Simulation summary

| crystal | symmetry | case | functional | remark | result |
|---|---|---|---|---|---|
| amorphous InGaZnO4 (cooled at 270 K/ps) | - | O atom (bonded to 1 In and 2 Ga; 3.24 Å from the defect) at interstitial H (charge +1; as a hydroxyl; nearest metals Zn at 2.4 Å, In at 2.6 Å, Ga at 2.6 Å, In at 2.8 Å and In at 2.9 Å) | DFT (r2SCAN) | not checked against measurements; a learned potential made the glass; without the cell's charged background, about 0.2 eV higher per unit of positive charge; with the core hole its sign may differ | initial-state contribution to the O 1s binding energy shift from the average over O atoms in the defect-free film -0.05 eV; initial-state oxygen 1s core-electron binding energy minus that of the same atom without the defect 0.18 eV |
| gas-phase DEA reaction AlCl₂ + e⁻ → AlCl⁻ + Cl | - | - | PBE0-D3(BJ)//ωB97X-D3(BJ) | not checked against measurements | thermodynamic threshold energy at 0 K 2.84 eV |
| LaMg₂Ni | Cmcm | r2SCAN cell and atomic positions, with b > c > a | r2SCAN + Boltzmann transport with a constant relaxation time | this method missed its lab check on Hall coefficients for a constant mean free path; a component's sign depends on the scattering that is assumed; so anisotropic that a polycrystal's value can lie far from the mean | ordinary RH (B ∥ a, B → 0, 295 K) 7.89 ×10⁻¹⁰ m³/C; low-field ordinary Hall constant at 295 K for a field applied along the b direction (positive if hole-like) -0.745 ×10⁻¹⁰ m³/C; low-field ordinary Hall coefficient RH at 295 K for B ∥ c -6.73 ×10⁻¹⁰ m³/C; direction-averaged ordinary low-field Hall coefficient RH at 295 K (negative for electrons) 0.139 ×10⁻¹⁰ m³/C |
| clean TiN(100) | - | (benzene)(1,3-cyclohexadiene)ruthenium adsorbed, 10 Pa gas pressure, 1.16 nm² cell | transition-state theory on rev-vdW-DF2//r2SCAN+rVV10 | not checked against measurements; the adsorbed molecule has a nearly broken bond | log10 of the fractional coverage of physisorbed or chemisorbed intact molecules in equilibrium with the gas at 250 °C, not counting reactions -6.2 |
| an isolated pair of neutral H and Cu atoms | - | lowest electronic state found, spin-unrestricted | scalar-relativistic r2SCAN | - | expectation value of S² at a separation of 0.05 Å 0.00; expectation value of S² at a separation of 0.07 Å 0.00; expectation value of S² at a separation of 0.1 Å 0.00; expectation value of S² at a separation of 0.125 Å 0.00; expectation value of S² at a separation of 0.15 Å 0.00; expectation value of S² at a separation of 0.2 Å 0.00 |
| gas-phase electron-impact dissociative ionization GaClI₂ + e⁻ → Cl⁺ + GaI₂ + 2e⁻ | - | - | CCSD(T)//ωB97X-D3(BJ) | not checked against measurements | thermodynamic threshold energy at 0 K 16.90 eV |
| a-Al₂O₃ slab with 7.2 surface OH per nm² | - | reaction HBpin → B(pin)* + H* (HBpin = pinacolborane), surface cell area 1.11 nm² | r2SCAN+rVV10 | this method missed its lab check on barriers; one patch of a glass that a learned potential made; the slab has a lower form | transition-state energy relative to the separated reactants -0.43 eV |
| clean 2×1 surface of pseudomorphic Si₀.₇₅Ge₀.₂₅(001) with the Si in-plane lattice parameter (in-plane strain −1.0%) | - | reaction Si2H6(g) → Si2H5* + H* (dissociative adsorption; Si2H5 goes to the Ge atom and H to the Si atom) at the two atoms of one dimer (bare Si and bare Ge), 2.36 nm² supercell | r2SCAN+rVV10 | this method missed its lab check on barriers; one random arrangement of the alloy | activation energy with respect to the adsorbed reactant 0.28 eV; transition-state energy relative to the separated reactants -0.36 eV; reverse barrier height Eb,rev 1.80 eV; overall energy barrier (largest rise from any state to a later one) 0.28 eV |
| wurtzite GaN | P63mc | Er on Ga's site, neutral, 1e20 defects/cm³, averaged over directions | PBEsol (partly with r2SCAN force constants) + T-matrix and Boltzmann transport | the same calculation in r2SCAN missed its lab check; from a small supercell, whose images affect the defect strongly | lattice contribution to the thermal conductivity at 200 K 128 W/m·K; lattice contribution to the thermal conductivity at 400 K 77.0 W/m·K; lattice contribution to the thermal conductivity at 600 K 56.5 W/m·K |
| the gas-phase reaction BMe3 + H2S → BMe2(SH) + CH4 | - | - | transition-state theory on PBE0-D3(BJ) | not checked against measurements; the barrier from the reactants' complex may be much higher | log10(k_obs/s⁻¹) under pseudo-first-order conditions, 100 Pa co-reactant, 200 °C -6.3; log10(k_obs/s⁻¹) under pseudo-first-order conditions, 100 Pa co-reactant, 300 °C -4.8; log10(k_obs/s⁻¹) under pseudo-first-order conditions, 100 Pa co-reactant, 400 °C -3.7 |
| WSi2 | I4/mmm | C11b structure, in shear on (013) along [100], other stresses relaxed | DFT (r2SCAN) | not checked against measurements | engineering shear strain γ at the ideal shear strength 19 % |
| reaction AsOF(g) + e⁻ → AsO⁺(g) + F⁻(g) + e⁻ | - | - | CCSD(T)//ωB97X-D3(BJ) | not checked against measurements | thermodynamic threshold energy at 0 K 9.76 eV |
| acetylacetone (enol) adsorbed on dried amorphous SiO2, with strained, exposed Si and 1.4 free OH per nm² | - | non-dissociative adsorption, θ = 0.69 nm⁻² | rev-vdW-DF2//r2SCAN+rVV10 | the same calculation in r2SCAN+rVV10 missed its lab check; one small patch, and a learned potential made the glass; the surface is metastable, as it has a lower form; at best metastable, as a reacted form is lower in r2SCAN+rVV10 | adsorption energy E_ads (negative = exothermic) -1.60 eV |
| the reaction NH3* → NH2* + H* on Ru(0001) precovered with 1.9 (Cp) per nm² | - | 1.59 nm² cell | r2SCAN+rVV10//rev-vdW-DF2 | the same calculation in rev-vdW-DF2 missed its lab check on clean surfaces' barriers; the clean surface's cell may differ in width | transition-state energy relative to that on the clean surface, both referenced to the gas phase 0.27 eV |
| surface reaction SiHCH₃(a) → CH₃(a) + SiH(a) over Si-terminated PtSi(011) (axes b < a < c) | - | - | r2SCAN+rVV10//rev-vdW-DF2 | not checked against measurements | reaction energy at infinite separation of the adsorbed species -0.50 eV |
| CNH₂(ads) → CNH(ads) + H(ads) on HfN(100) with mixed Hf/N termination | - | - | r2SCAN+rVV10//rev-vdW-DF2 | the same calculation in rev-vdW-DF2 missed its lab check; the program warned about an electronic state | transition-state energy relative to the adsorbed reactant 0.70 eV |
| In₃AlAs₄ | P4̄3m | C(As) center, ordered alloy | hybrid DFT (HSE06) | - | r_min(C–Al), charge state q = -1 2.00 Å; carbon displacement from the lattice site in the -1 charge state 0.05 Å |
| amorphous In-Ga mixed oxide with a molar In-to-Ga ratio of 1:5 | - | O atom (bonded to 3 Ga; to 1 In and 3 Ga without the defect; 3.00 Å from the defect) at an O vacancy holding one H (charge -1; as H on metal; the missing O was bonded to 3 Ga; nearest metals Ga at 1.8 Å, Ga at 1.9 Å, Ga at 2.2 Å, Ga at 3.3 Å and Ga at 3.9 Å) | DFT (r2SCAN) | not checked against measurements; a learned potential made the glass; metals trap two of the electrons, and in HSE06 such forms are almost never as stable as charge +1; without the cell's charged background, about 0.2 eV higher per unit of positive charge; with the core hole its sign may differ | initial-state contribution to the O 1s binding energy shift from the average over O atoms in the defect-free film -0.69 eV; initial-state oxygen 1s core-electron binding energy minus that of the same atom without the defect -0.34 eV |
| gas-phase reaction Bi(iBu)3 → Bi(iBu)2 + iBu | - | - | ωB97M(2)//PBE0-D3(BJ) | not checked against measurements | bond dissociation enthalpy (BDE) at 298 K 212.3 kJ/mol |
| otherwise bare Si(001)-(2×1) with one C atom immediately beneath the site | - | reaction H* + H* → H2(g) (recombinative desorption) at neighbouring atoms of two dimers in one row (Si-H and Si-H), 2.36 nm² supercell | RPBE//r2SCAN+rVV10 | not checked against measurements; a bare dimer is flat rather than buckled in some state; a state with two lone dangling bonds may have a lower, spin-polarized form | reaction energy including product desorption 1.96 eV; ΔEr to the adsorbed product state, prior to desorption 1.99 eV; product desorption energy -0.03 eV |
| carbon-doped oxide (SiCOH) with one CH3 per Si (amorphous Si₂₂C₂₂O₃₃H₆₆ model) | - | reaction Si-O + H2O → Si-OH + H-O of one molecule with one Si-O bond, pre-reaction complex at one representative 1.63 Å Si–O bond, attacked Si coordinated by 3 O and 1 C, leaving O by 2 Si, Si–O–Si angle 130° | r2SCAN+rVV10 | the glass is a bond-switching model | net atomic charge on the attacked Si (Bader) 3.15 e; Bader charge of the leaving oxygen -1.64 e; atoms-in-molecules (AIM) net charge of the molecule's oxygen -1.26 e; Bader charge on the transferred H atom 0.64 e |
| TaN | P6̄m2 | random distribution of O on the N sublattice, N-site fraction 24%, overall site fraction 11.8/100 | r2SCAN on PBEsol geometries | - | N(EF) 0.32 states/(eV atom) |
| gas-phase dissociative electron attachment e⁻ + GeCl2(OMe2) → GeCl2⁻ + Me2O | - | - | r2SCAN-D4//ωB97X-D3(BJ) | not checked against measurements | thermodynamic threshold energy at 0 K -0.84 eV |
| gas-phase reaction CH3NCHC(CH2)OH → CH2CCHNCH2 + H2O | - | - | PBE0-D3(BJ) | - | imaginary frequency of the transition state (magnitude) 683 cm⁻¹; C-H separation at the saddle point for the dissociating bond 1.716 Å; C-O separation at the saddle point for the dissociating bond 1.65 Å; O-H bond length in the transition state (forming bond) 1.045 Å |
| AlCl₃-adsorbed hydroxylated m-HfO₂ (001) surface, 7.6 bridging OH groups/nm² | - | non-dissociative adsorption, θ = 0.95 nm⁻² | r2SCAN+rVV10 | not checked against measurements; at best metastable, as a reacted form is lower in r2SCAN+rVV10 | adsorption energy E_ads, with ½ E(Al₂Cl₆) as the adsorbate reference -2.10 eV |
| [Zn(C₂H₆O₂)(H₂O)₄]2+ in water | - | octahedral, singlet, ligand bound by 2 alcohol OH, protonated at coordinated alcohol O ×2; ligand, in any protonation state: ethylene glycol | ωB97M-V/SMD//B3LYP-D4 with no outer waters | - | IAO charge on Zn 1.57 e; intrinsic atomic orbital charge on the ethylene glycol ligand 0.14 e; mean net charge per inner-sphere water molecule in the intrinsic atomic orbital basis 0.07 e; net atomic charge of the most positive H from IAO population analysis 0.438 e |
| adsorbed Cu monomer on compressively strained Rh(111) (3%, biaxial) | - | - | RPBE | not checked against measurements | lowest-barrier direction's hop activation energy 0.092 eV |
| clean RuAl(110) | - | Hf atom (bonded to 3 N and C, and to Ru and Al of the surface) of intact adsorbed HfCp(NMe2)3, areal coverage of 1.00 per square nanometer | RPBE ΔSCF on r2SCAN+rVV10 geometries | its lab check passed, but had no case like this; partly dissociated, with a bond stretched by over 18%; its calibration, in a metal, may not carry over; at best metastable, as a reacted form is lower; less sure for a transition metal in a compound | Hf 4f7/2 core-electron binding energy (CEBE) from EF on a scale anchored to one measured line 14.83 eV |
| InAs (F-43m) with Cd on 6.25% of the In sites (1.1×10²¹ cm⁻³) | - | periodic array of neutral dopants, at the undoped r2SCAN+rVV10 lattice | DFT (r2SCAN) | not checked against measurements | ⟨Δa/a⟩ expected on full cell relaxation -0.061 %; solute lattice expansion coefficient (linear strain per solute number density) -0.55 Å³; theoretical ΔEg from dopant-induced strain only 0.010 eV |
| CH3F adsorbed on W(110) | - | - | RPBE//rev-vdW-DF2 | the same calculation in rev-vdW-DF2 missed its lab check | E_ads (negative if bound) 0.09 eV; E_f [CH₄(g)/HF(g)/H₂(g) reference] 1.30 eV |
| amorphous In-Ga-Zn-O (In:Ga:Zn = 3:1:1) | - | 98 O atoms, pristine structure from quench run 1 | DFT (r2SCAN) | such values missed their lab check; a learned potential made the glass | average absolute nuclear quadrupole coupling constant C_Q of ¹⁷O across all sites 3.20 MHz; site-averaged magnitude of the ¹⁷O NMR quadrupolar coupling C_Q (37 sites with 3 metal atoms in the first coordination shell) 4.45 MHz; site-averaged magnitude of the ¹⁷O NMR quadrupolar coupling C_Q (61 sites with 4 metal atoms in the first coordination shell) 2.45 MHz |
| gas-phase reaction e + RhOI₂ → RhI₂⁺ + O + 2e with rearrangement of the fragment ion | - | - | PBE0-D3(BJ)//ωB97X-D3(BJ) | not checked against measurements | thermodynamic threshold energy at 0 K 12.32 eV |